DFT results

TiNb3P4 (Pmm2)
functional: r2SCAN
bulk modulus: 144 GPa